First-principles data

vdW-DF-cx gives a two-dimensional (2D) nanosheet of silicon monoselenide in Cmc2₁, orthorhombic (3-layer) a conduction-band effective mass of 0.43 m_0.
r²SCAN predicts that Mg₁₀SeSTe₈ in C222, orthorhombic has a ΔEf of -1.14 eV atom⁻¹.
HSEsol gives Ni₆TiSi₃Ge in Amm2, orthorhombic a calculated band gap of 0.00 eV.
r2SCAN+rVV10 gives a N-for-O substitution in anti-CdI2-type dititanium oxide in P3̄m1, trigonal (1 in every 9 substituted) a substitution energy of 1.52 eV.